Compound & Symmetry & Method & Result \\
\hline
orthorhombic HfSnGe2O8 & Cmm2, No. 35 & HSE06@PBE & calculated smallest direct gap 3.604 eV \\
trigonal ordered Hg0.25Zn0.75S & P3m1, No. 156 & GGA-PBEsol & formation energy -0.63 eV/atom \\